Calculated properties

Calculations on MnNiPdSe6 (manganese nickel palladium selenide) (space group P312) with SCAN+rVV10 (remark: not the ground state) yield a density of states within about 0.2 eV of the Fermi level of 0.292 states/eV per atom, a spin polarisation near the Fermi level of 39.16 % and a largest spin moment on one atom of 3.254 μB.